compound & space group & system & method & remark & result \\
\hline
orthorhombic SBT & #36 & B replacing O (B$_\text{O}$), on the 8b site with 1 Ta neighbours at a mean 1.89 Å & r2SCAN with HSE06 band edges & a charge may not be stable; a lower state may be missing & highest stable charge 5 e; lowest stable charge -3 e \\
reaction SiH3N(CH3)2* → N(CH3)2* + SiH3* on Ru/Si-terminated CsCl-type RuSi(110) precovered with 12.3 O per nm² & - & 0.97 nm² cell & optB88-vdW//rev-vdW-DF2 & the same calculation in rev-vdW-DF2 missed its lab check on clean surfaces' barriers; the surface itself rearranges; counts from the reactant's rearranged layer; the top may be too high, as its layer is in a higher form than the reactant's; the search may have missed a lower arrangement of the layer; may include a further rebuilding of the surface; it binds differently on the clean surface & energy of the transition state less that on the clean surface, both relative to the gas 2.20 eV \\
heavily doped InAs (F-43m) with 3.12% substitution of In by Zr ([Zr] = 5.6×10²⁰ cm⁻³) & - & periodic array of neutral dopants, at the undoped r2SCAN+rVV10 lattice, site symmetry 222, no spin-orbit coupling & LAK on r2SCAN geometries & the same calculation in HSE06 missed its lab check; another form is close in energy, and other methods may prefer it; the band is ill-defined, so it's taken as rigid; dopant states pin the Fermi level, so the carrier count is an estimate & Fermi level above the valence band edge 1.115 eV; rise of the absorption edge 0.546 eV \\
gaseous Cu(nacnac)(NH3) & - & name: ammine(N,N'-dimethyl-2,4-pentanediiminato)copper & binary-encounter-Bethe (BEB) theory on G0W0 levels//ωB97X-D3(BJ) & not checked against measurements & total electron-impact ionization cross section at 8 eV 0.850 Å²; total electron-impact ionization cross section at 10 eV 2.09 Å²; total electron-impact ionization cross section at 12 eV 3.66 Å²; total electron-impact ionization cross section at 15 eV 6.98 Å²; total electron-impact ionization cross section at 20 eV 13.7 Å²; total electron-impact ionization cross section at 30 eV 23.5 Å² \\
hydroxylated wurtzite ZnO(0001), with 5.6 bridging OH per nm² & - & ordered monolayer of the silanetriol C10H7F17O3Si (O-H* + R-Si(OH)3 → O-Si(OH)2R* + H2O, R = 1H,1H,2H,2H-perfluorodecyl), 3.7 molecules per nm², 2 per cell & rev-vdW-DF2 & not checked against measurements; the polar slab has an unscreened field; the silanes aren't cross-linked; protons moved, so the layer isn't quite the equation's product; includes a rearrangement of the surface & reaction energy per molecule (from the uncoated surface and the gas, negative if favourable) -1.97 eV; reaction energy per area (from the uncoated surface and the gas, negative if favourable) -7.3 eV/nm² \\
bare TiN(100) & - & ordered monolayer of the alcohol C8H18O (R-OH → RO* + ½ H2, R = octyl), 4.48 molecules per nm², 2 per cell & BEEF-vdW on rev-vdW-DF2 geometries & not checked against measurements & reaction energy per molecule (from the uncoated surface and the gas, negative if favourable) -1.57 eV; work function of the uncoated surface 3.14 eV \\
alpha-Al2O3 & R-3c & C on O's site next to Zn on Al's site, charge 0, spin 1/2, about C1 symmetry, nucleus: O with 4 Al at 1.83 to 1.98 Å, 2.5 Å from the atom with the most spin & HSE & this charge is never the stable one & net p spin on the atom (in its PAW sphere) 0.043 electrons \\
hydroxylated monoclinic HfO2(-111), with 2.3 terminal OH, 2.3 bridging OH and 2.3 H2O per nm² & - & one impact of a neutral 25 eV Ar atom, incident along the normal, aimed at a point 0.1 Å from the highest Hf atom, on a line that passes 1.78 Å from O 1.0 Å below the top and 0.10 Å from Hf 2.1 Å below the top, slab at 0 K, depths below the host's highest atom, negative above it & r2SCAN molecular dynamics & one trajectory, not a mean & distance from the projectile to its nearest atom (at 39.8 fs) 2.21 Å; distance from the projectile to its nearest atom (at 48.8 fs) 2.86 Å; distance from the projectile to its nearest atom (at 57.8 fs) 3.12 Å; distance from the projectile to its nearest atom (at 66.8 fs) 3.33 Å \\
aluminum nitride & - & Sc-Zr pair (Sc$_\text{Al}$–Zr$_\text{Al}$), charge -1, spin 1, about Cs symmetry, nucleus: N with 2 Al at 1.80 Å, 1 Zr at 2.09 Å and 1 Sc at 2.12 Å, 2.09 Å from the atom with the most spin & HSE & - & principal ¹⁴N hyperfine value (smallest in size) -1.29 MHz; principal ¹⁴N hyperfine value (middle in size) -2.13 MHz; principal ¹⁴N hyperfine value (largest in size) -4.19 MHz; core-polarization part of the isotropic ¹⁴N hyperfine coupling -0.13 MHz \\
out-diffusion of H toward the ferromagnetic Ni(111) surface & - & the most weakly bound atom of an adsorbed layer of 14.7 H atoms/nm² (7 per cell), with the others left on the surface, from its most stable site 2.15 to 4.3 Å deep to that up to 2.15 Å deep & BEEF-vdW on rescaled rev-vdW-DF2 geometries & not checked against measurements & overall barrier (without zero-point energy) 0.42 eV \\
Mn-substituted β-Ga$_{2}$O$_{3}$ (C2/m, Mn on Ga sites, Mn/(Mn+Ga) = 8.33 at.%, 3.2×10²¹ cm⁻³) & - & periodic array of neutral dopants, site beside 6 O, at the undoped r2SCAN lattice, site symmetry m, no spin-orbit coupling & TASK on r2SCAN geometries & not checked against measurements; another form is close in energy, and other methods may prefer it & shift on doping of the lowest level into which the valence band edge splits (majority spin) -0.125 eV; spectral weight of the lowest level into which the valence band edge splits (majority spin) 11 %; shift on doping of the second-lowest level into which the valence band edge splits (majority spin) 0.012 eV; spectral weight of the second-lowest level into which the valence band edge splits (majority spin) 81 % \\
ordered In$_{0.25}$Al$_{0.75}$P & #215 & Ru replacing In (Ru$_\text{In}$), an ordered alloy, with the pure elements as reservoirs & r2SCAN with HSE06 band edges & not checked against measurements & formation energy with Fermi level in mid gap 1.98 eV; most stable charge with Fermi level in mid gap 1 e \\
MFM capacitor at 0 V (ferroelectric: tetragonal P4mm KNbO$_{3}$ (001), both electrodes: V (001)) & - & 16 cation planes thick, ending in NbO2 below and KO above, bcc V strained to fit the film, abrupt single-domain model, polarized away from the top interface & HSE06 band edges on the r2SCAN+rVV10 line-up & this method missed its lab check; the electrode is strained by up to 5.8%; sensitive to the k-mesh; carriers spilled into the film in r2SCAN+rVV10, so barriers and fields reflect a pinned band edge, not the interface & electron barrier (interface that the polarization points away from) -0.16 eV; electron barrier (interface that the polarization points toward) 0.00 eV; hole barrier (interface that the polarization points away from) 3.07 eV; hole barrier (interface that the polarization points toward) 2.92 eV \\
BAs (F-43m) with a substitutional cadmium concentration of 1.1×10²¹ cm⁻³ (3.12% of the boron sublattice) & - & periodic array of neutral dopants, at the undoped r2SCAN lattice, no spin-orbit coupling & LAK on r2SCAN geometries & not checked against measurements; its carriers are neither clearly free nor bound & band velocity relative to the undoped band's (corrected for the array's band folding, valence band, at the level that one hole per dopant would reach) 0.88; spectral weight kept by the unfolded band (valence band, at the level that one hole per dopant would reach) 51 %; share of the band on Cd (valence band, at the level that one hole per dopant would reach) 12 %; share of the band on the replaced atom before doping (valence band, at the level that one hole per dopant would reach) 1.4 % \\
hydroxylated monoclinic ZrO2(-111), with 4.5 bridging OH per nm² & - & Hf atom (in C10H10ClHf; bonded to Cl and 10 C, and to O of the surface) of reacted HfCp2Cl2 (split into C10H10ClHf (on O) and Cl (on Zr)), coverage 0.75 per nm² & PBEsol ΔSCF on r2SCAN+rVV10 geometries & its lab check passed, but had no case like this; its calibration, in a metal, may not carry over; other products may be lower; less sure for a transition metal in a compound & core-level Hf 4f7/2 binding energy (from the vacuum level of the adsorbate-free surface, calibrated to one measured line) 21.28 eV \\
clean rutile GeO$_{2}$(110) slab & - & ordered monolayer of the sulfonic acid C18H38O3S (R-SO3H → RSO3* + H*, R = octadecyl, H* on a surface anion), 3.74 molecules per nm², 2 per cell & BEEF-vdW on rev-vdW-DF2 geometries & not checked against measurements; sensitive to the slab's thickness & reaction energy per molecule (from the uncoated surface and the gas, negative if favourable) -2.57 eV \\
decomposition of Si$_{3}$H$_{8}$* to SiH$_{3}$SiHSiH$_{3}$* + H* over silicon-terminated tetragonal MoSi$_{2}$(112) with preadsorbed bromine (6.5 atoms/nm²) & - & 1.24 nm² cell & harmonic transition-state theory on optB88-vdW//rev-vdW-DF2 & the same calculation in rev-vdW-DF2 missed its lab check on clean surfaces' barriers; the surface itself rearranges; the layer rearranges into a higher form than its reference, and a lower one may exist; the layer has a lower arrangement that the search missed & log10 of the backward rate constant in s⁻¹ (300 °C, per site at unit coverages) 2.7 \\
gaseous NiMe2(tmeda) & - & name: dimethyl(tetramethylethylenediamine)nickel & PBE0-D3(BJ)//ωB97X-D3(BJ) & not checked against measurements & vertical ionization energy 5.62 eV; adiabatic ionization energy 5.56 eV; adiabatic electron affinity (the anion is in loosely held pieces) 0.13 eV; anion vertical detachment energy (the anion is in loosely held pieces) 1.71 eV \\
α-cristobalite SiO$_{2}$(101) surface with 4.9 single silanol groups/nm² & - & reaction O-SiH2(NHtBu)* + NH2 → O-SiH(NHtBu)* + NH3 (hydrogen abstraction by a radical; following O-H* + SiH2(NHtBu)2 → O-SiH2(NHtBu)* + tBuNH2; the grafted Si is bonded to one O of the surface), 1.63 nm² cell & transition-state theory on RPBE//r2SCAN+rVV10 & not checked against measurements; depends by tenths of an eV on whether the radical is hydrogen-bonded; depends on whether the radical takes a hydrogen bond & log10 of the rate of crossing the barrier in s⁻¹ (from the gas at 1 Torr, per free site, 100 °C) 3.3; log10 of the rate of crossing the barrier in s⁻¹ (from the gas at 1 Torr, per free site, 200 °C) 3.4; log10 of the rate of crossing the barrier in s⁻¹ (from the gas at 1 Torr, per free site, 300 °C) 3.5; log10 of the rate of crossing the barrier in s⁻¹ (from the gas at 1 Torr, per free site, 400 °C) 3.6 \\
reaction Ru(CH3)Cp(CO)2* + O* → Ru(CH3)Cp(CO)* + CO2* on Ru(0001) precovered with 10.1 O per nm² & - & 1.59 nm² cell & harmonic transition-state theory on r2SCAN+rVV10//rev-vdW-DF2 & the same calculation in rev-vdW-DF2 missed its lab check on clean surfaces' barriers; the barrier may be too high, as the path starts above the reactants' lowest state; the barrier may be too low, as DFT didn't follow the whole path; DFT didn't follow the whole path; may be too fast, as any rise to the separated fragments isn't counted & log10 of the forward rate constant in s⁻¹ (200 °C, per site at unit coverages) -9.1; log10 of the forward rate constant in s⁻¹ (300 °C, per site at unit coverages) -5.0; log10 of the forward rate constant in s⁻¹ (400 °C, per site at unit coverages) -2.1 \\
HfF$_{4}$(100) with one added HfF$_{4}$ unit & - & ligand transfer F* + SiHCl(CH3)2 → Cl* + SiHF(CH3)2, which hands Cl to the added Hf atom (originally bonded to 6 F), 1.52 nm² cell & ωB97M-V//r2SCAN+rVV10 & not checked against measurements & energy of the most strongly bound state found (relative to the separated reactants) -1.28 eV; reaction energy (from the most strongly bound state found to the separated products) 1.14 eV \\
HfZrO4 & P21 & Ca on Hf's site, an ordered alloy & DD-RSH-CAM & - & distance from the Ca atom to its nearest neighbour, O (charge 0) 2.12 Å; displacement of the Ca atom from the lattice site (charge 0) 0.23 Å; distance from the Ca atom to its nearest neighbour, O (charge -2) 2.19 Å; displacement of the Ca atom from the lattice site (charge -2) 0.06 Å \\
aqueous cleavage of the Si-C bond of Si(OH)2-CH2 in the ring Si(OH)2CH2(SiH2CH2)2 (a cluster model of SiC or SiCO) by HF2⁻ & - & 3 further explicit waters, etchant at 1 mol/L, associative path & LC-ωPBE-D3(BJ)/SMD//B3LYP-D4 & this method missed its lab check; the change with temperature is unreliable & log10 of the Eyring rate per bond in s⁻¹ (80 °C, 1 mol/L of etchant) -14.5 \\
HCN(ads) → CH(ads) + N(ads) on TaSi$_{2}$(10$\bar{1}$2) (Si termination, Si precoverage 7.9 nm⁻²) & - & 1.53 nm² cell & RPBE//rev-vdW-DF2 & - & activation barrier from the adsorbed reactant 1.20 eV; energy of the transition state relative to the gas-phase reactant 0.43 eV; energy of the transition state less that on the clean surface, both relative to the gas 0.82 eV \\